Crystal & Symmetry & Case & Method & Remark & Result \\
\hline
Gd2S3-type Y$_2$O$_3$ & Pnma, No. 62 & electron transport & r2SCAN with spin–orbit coupling & - & thermopower S with 1e+18 carriers/cm³ at 900 K -588 μV/K; thermopower S with 1e+19 carriers/cm³ at 900 K -391 μV/K; thermopower S with 1e+20 carriers/cm³ at 900 K -201 μV/K; thermopower S with 1e+21 carriers/cm³ at 900 K -60 μV/K \\
Mg2SnSiN4 & I-42m & electrons & r2SCAN with spin–orbit coupling & - & thermopower S with 1e+18 carriers/cm³ at 900 K -465 μV/K; thermopower S with 1e+19 carriers/cm³ at 900 K -271 μV/K; thermopower S with 1e+20 carriers/cm³ at 900 K -108 μV/K \\
monoclinic BaSnS$_2$ & P2$_1$/c, No. 14 & electron transport & HSE06 with spin–orbit coupling & - & thermopower S with 1e+18 carriers/cm³ at 900 K -679 μV/K; thermopower S with 1e+19 carriers/cm³ at 900 K -481 μV/K; thermopower S with 1e+20 carriers/cm³ at 900 K -286 μV/K; thermopower S with 1e+21 carriers/cm³ at 900 K -112 μV/K \\
rhombohedral ZnInPS & R3m, No. 160 & electron transport & r2SCAN with spin–orbit coupling & - & thermopower S with 1e+18 carriers/cm³ at 900 K -407 μV/K; thermopower S with 1e+19 carriers/cm³ at 900 K -218 μV/K; thermopower S with 1e+20 carriers/cm³ at 900 K -83 μV/K \\
orthorhombic Cu$_2$HgSnS$_4$ & Pmn2$_1$, No. 31 & hole transport & r2SCAN with spin–orbit coupling & The undoped crystal's own electrons and holes change the coefficient by 10 μV/K or more up to 10¹⁹ per cm³ at 300 K, up to 10²⁰ at 600 K and up to 10²⁰ at 900 K, and the second set's often at heavier doping and lower temperature too. Those values, of which some even have their sign reversed, hang on the gap, and on giving electrons and holes the same relaxation time. r2SCAN usually makes a gap too narrow. HSE06 gives these bands a gap of 0.74 eV & thermopower S with 1e+18 carriers/cm³ at 900 K -71 μV/K; thermopower S with 1e+19 carriers/cm³ at 900 K -53 μV/K; thermopower S with 1e+20 carriers/cm³ at 900 K 146 μV/K; thermopower S with 1e+21 carriers/cm³ at 900 K 157 μV/K \\
tetragonal BiGaO$_3$ & P4mm, No. 99 & hole transport & r2SCAN with spin–orbit coupling & - & thermopower S with 1e+18 carriers/cm³ at 900 K 721 μV/K; thermopower S with 1e+19 carriers/cm³ at 900 K 523 μV/K; thermopower S with 1e+20 carriers/cm³ at 900 K 328 μV/K; thermopower S with 1e+21 carriers/cm³ at 900 K 151 μV/K \\
monoclinic ordered Sr$_{0.5}$Ca$_{0.5}$S$_3$ & C2, No. 5 & electron transport & HSE06 with spin–orbit coupling & - & thermopower S with 1e+18 carriers/cm³ at 900 K -722 μV/K; thermopower S with 1e+19 carriers/cm³ at 900 K -525 μV/K; thermopower S with 1e+20 carriers/cm³ at 900 K -332 μV/K; thermopower S with 1e+21 carriers/cm³ at 900 K -166 μV/K \\
cubic Tl$_3$TaSe$_4$ & I$\bar{4}$3m, No. 217 & electron transport & r2SCAN with spin–orbit coupling & - & thermopower S with 1e+18 carriers/cm³ at 900 K -715 μV/K; thermopower S with 1e+19 carriers/cm³ at 900 K -517 μV/K; thermopower S with 1e+20 carriers/cm³ at 900 K -324 μV/K; thermopower S with 1e+21 carriers/cm³ at 900 K -151 μV/K \\
La6MgSn2S14 & P3 & electrons & r2SCAN with spin–orbit coupling & - & thermopower S with 1e+18 carriers/cm³ at 900 K -757 μV/K; thermopower S with 1e+19 carriers/cm³ at 900 K -558 μV/K; thermopower S with 1e+20 carriers/cm³ at 900 K -360 μV/K; thermopower S with 1e+21 carriers/cm³ at 900 K -164 μV/K \\
phenacite-type Li$_2$MoO$_4$ & - & hole transport & HSE06 with spin–orbit coupling & The holes are so heavy that they may hop rather than move in bands, which the calculation assumes & thermopower S with 1e+18 carriers/cm³ at 900 K 829 μV/K; thermopower S with 1e+19 carriers/cm³ at 900 K 631 μV/K; thermopower S with 1e+20 carriers/cm³ at 900 K 432 μV/K; thermopower S with 1e+21 carriers/cm³ at 900 K 233 μV/K \\
orthorhombic CaCl$_2$·2H$_2$O & Pbcn, No. 60 & electron transport & HSE06 with spin–orbit coupling & - & thermopower S with 1e+18 carriers/cm³ at 900 K -536 μV/K; thermopower S with 1e+19 carriers/cm³ at 900 K -339 μV/K; thermopower S with 1e+20 carriers/cm³ at 900 K -158 μV/K \\
tetragonal RhIn$_3$ & P4$_2$/mnm, No. 136 & hole transport & r2SCAN with spin–orbit coupling & The undoped crystal's own electrons and holes change the coefficient by 10 μV/K or more up to 10²¹ per cm³ at 300 K, up to 10²¹ at 600 K and up to 10²¹ at 900 K, and the second set's often at heavier doping and lower temperature too. Those values, of which some even have their sign reversed, hang on the overlap, and on giving electrons and holes the same relaxation time. HSE06 gives these bands no gap & thermopower S with 1e+18 carriers/cm³ at 900 K -16 μV/K; thermopower S with 1e+19 carriers/cm³ at 900 K -16 μV/K; thermopower S with 1e+20 carriers/cm³ at 900 K -16 μV/K; thermopower S with 1e+21 carriers/cm³ at 900 K -22 μV/K \\
monoclinic Sb$_3$AsTe$_6$ & P2$_1$/m, No. 11 & electron transport & HSE06 with spin–orbit coupling & - & thermopower S with 1e+18 carriers/cm³ at 900 K -139 μV/K; thermopower S with 1e+19 carriers/cm³ at 900 K -161 μV/K; thermopower S with 1e+20 carriers/cm³ at 900 K -146 μV/K; thermopower S with 1e+21 carriers/cm³ at 900 K -55 μV/K \\
cubic CaSnF$_6$ & Fm$\bar{3}$m, No. 225 & electron transport & HSE06 with spin–orbit coupling & - & thermopower S with 1e+18 carriers/cm³ at 900 K -592 μV/K; thermopower S with 1e+19 carriers/cm³ at 900 K -395 μV/K; thermopower S with 1e+20 carriers/cm³ at 900 K -205 μV/K; thermopower S with 1e+21 carriers/cm³ at 900 K -64 μV/K \\
tetragonal LuOI & P4/nmm, No. 129 & electron transport & r2SCAN with spin–orbit coupling & - & thermopower S with 1e+18 carriers/cm³ at 900 K -761 μV/K; thermopower S with 1e+19 carriers/cm³ at 900 K -562 μV/K; thermopower S with 1e+20 carriers/cm³ at 900 K -364 μV/K; thermopower S with 1e+21 carriers/cm³ at 900 K -166 μV/K \\
triclinic BaSrCaWO$_6$ & P$\bar{1}$, No. 2 & electron transport & r2SCAN with spin–orbit coupling & - & thermopower S with 1e+18 carriers/cm³ at 900 K -756 μV/K; thermopower S with 1e+19 carriers/cm³ at 900 K -558 μV/K; thermopower S with 1e+20 carriers/cm³ at 900 K -361 μV/K; thermopower S with 1e+21 carriers/cm³ at 900 K -173 μV/K \\
orthorhombic Hf$_3$O$_3$N$_2$ & Cmc2$_1$, No. 36 & electron transport & r2SCAN with spin–orbit coupling & - & thermopower S with 1e+18 carriers/cm³ at 900 K -784 μV/K; thermopower S with 1e+19 carriers/cm³ at 900 K -586 μV/K; thermopower S with 1e+20 carriers/cm³ at 900 K -388 μV/K; thermopower S with 1e+21 carriers/cm³ at 900 K -193 μV/K \\
tetragonal AgMg$_2$AlS$_4$ & I$\bar{4}$2m, No. 121 & electron transport & HSE06 with spin–orbit coupling & - & thermopower S with 1e+18 carriers/cm³ at 900 K -465 μV/K; thermopower S with 1e+19 carriers/cm³ at 900 K -271 μV/K; thermopower S with 1e+20 carriers/cm³ at 900 K -109 μV/K \\
Ho(OH)3 & P63/m & holes & r2SCAN with spin–orbit coupling & - & thermopower S with 1e+18 carriers/cm³ at 900 K 715 μV/K; thermopower S with 1e+19 carriers/cm³ at 900 K 517 μV/K; thermopower S with 1e+20 carriers/cm³ at 900 K 324 μV/K; thermopower S with 1e+21 carriers/cm³ at 900 K 159 μV/K \\
cubic DyP & Fm$\bar{3}$m, No. 225 & electron transport & DFT-HSE06 & - & thermopower S with 1e+18 carriers/cm³ at 900 K -13 μV/K; thermopower S with 1e+19 carriers/cm³ at 900 K -14 μV/K; thermopower S with 1e+20 carriers/cm³ at 900 K -18 μV/K; thermopower S with 1e+21 carriers/cm³ at 900 K -41 μV/K \\
hexagonal SrZrSi$_3$O$_9$ & P$\bar{6}$c2, No. 188 & hole transport & HSE06 with spin–orbit coupling & - & thermopower S with 1e+18 carriers/cm³ at 900 K 794 μV/K; thermopower S with 1e+19 carriers/cm³ at 900 K 596 μV/K; thermopower S with 1e+20 carriers/cm³ at 900 K 397 μV/K; thermopower S with 1e+21 carriers/cm³ at 900 K 198 μV/K \\
tetragonal In$_2$TeSe$_2$ & I4$_1$md, No. 109 & electron transport & HSE06 with spin–orbit coupling & - & thermopower S with 1e+18 carriers/cm³ at 900 K -442 μV/K; thermopower S with 1e+19 carriers/cm³ at 900 K -252 μV/K; thermopower S with 1e+20 carriers/cm³ at 900 K -116 μV/K \\
La2GeMoO8 & I-4 & electrons & r2SCAN with spin–orbit coupling & - & thermopower S with 1e+18 carriers/cm³ at 900 K -802 μV/K; thermopower S with 1e+19 carriers/cm³ at 900 K -604 μV/K; thermopower S with 1e+20 carriers/cm³ at 900 K -405 μV/K; thermopower S with 1e+21 carriers/cm³ at 900 K -208 μV/K \\
monoclinic CaAg$_2$MgF$_6$ & P2$_1$/c, No. 14 & electron transport & HSE06 with spin–orbit coupling & - & thermopower S with 1e+18 carriers/cm³ at 900 K -553 μV/K; thermopower S with 1e+19 carriers/cm³ at 900 K -356 μV/K; thermopower S with 1e+20 carriers/cm³ at 900 K -170 μV/K \\
Sr2Bi2O5 & Pnma & electrons & r2SCAN with spin–orbit coupling & - & thermopower S with 1e+18 carriers/cm³ at 900 K -721 μV/K; thermopower S with 1e+19 carriers/cm³ at 900 K -523 μV/K; thermopower S with 1e+20 carriers/cm³ at 900 K -325 μV/K; thermopower S with 1e+21 carriers/cm³ at 900 K -134 μV/K \\
orthorhombic NbO(PO$_4$) & Pna2$_1$, No. 33 & hole transport & HSE06 with spin–orbit coupling & - & thermopower S with 1e+18 carriers/cm³ at 900 K 790 μV/K; thermopower S with 1e+19 carriers/cm³ at 900 K 592 μV/K; thermopower S with 1e+20 carriers/cm³ at 900 K 393 μV/K; thermopower S with 1e+21 carriers/cm³ at 900 K 196 μV/K \\
monoclinic YSbS$_3$ & P2$_1$/m, No. 11 & electron transport & r2SCAN with spin–orbit coupling & The undoped crystal's own electrons and holes change the coefficient by 10 μV/K or more up to 10¹⁸ per cm³ at 900 K, and the second set's often at heavier doping and lower temperature too. Those values hang on the gap, and on giving electrons and holes the same relaxation time. r2SCAN usually makes a gap too narrow. HSE06 gives these bands a gap of 1.36 eV & thermopower S with 1e+18 carriers/cm³ at 900 K -530 μV/K; thermopower S with 1e+19 carriers/cm³ at 900 K -476 μV/K; thermopower S with 1e+20 carriers/cm³ at 900 K -279 μV/K; thermopower S with 1e+21 carriers/cm³ at 900 K -78 μV/K \\
monoclinic BaTiGe$_2$O$_7$ & C2, No. 5 & hole transport & r2SCAN with spin–orbit coupling & - & thermopower S with 1e+18 carriers/cm³ at 900 K 815 μV/K; thermopower S with 1e+19 carriers/cm³ at 900 K 616 μV/K; thermopower S with 1e+20 carriers/cm³ at 900 K 418 μV/K; thermopower S with 1e+21 carriers/cm³ at 900 K 224 μV/K \\
tetragonal InO & I4/mmm, No. 139 & electron transport & HSE06 with spin–orbit coupling & - & thermopower S with 1e+18 carriers/cm³ at 900 K -428 μV/K; thermopower S with 1e+19 carriers/cm³ at 900 K -236 μV/K; thermopower S with 1e+20 carriers/cm³ at 900 K -85 μV/K \\
rhombohedral CsGa$_7$ & R$\bar{3}$m, No. 166 & hole transport & HSE06 with spin–orbit coupling & - & thermopower S with 1e+18 carriers/cm³ at 900 K -48 μV/K; thermopower S with 1e+19 carriers/cm³ at 900 K -48 μV/K; thermopower S with 1e+20 carriers/cm³ at 900 K -48 μV/K; thermopower S with 1e+21 carriers/cm³ at 900 K 2 μV/K \\
Ag$_{2}$S$_{3}$SnTeZn & Cm & electrons & HSE06 with spin–orbit coupling & - & thermopower S with 1e+18 carriers/cm³ at 900 K -400 μV/K; thermopower S with 1e+19 carriers/cm³ at 900 K -232 μV/K; thermopower S with 1e+20 carriers/cm³ at 900 K -108 μV/K \\
ULMOF-2 (C$_{14}$H$_8$Li$_2$O$_4$) & - & electron transport & r2SCAN with spin–orbit coupling & - & thermopower S with 1e+18 carriers/cm³ at 900 K -759 μV/K; thermopower S with 1e+19 carriers/cm³ at 900 K -561 μV/K; thermopower S with 1e+20 carriers/cm³ at 900 K -362 μV/K; thermopower S with 1e+21 carriers/cm³ at 900 K -156 μV/K \\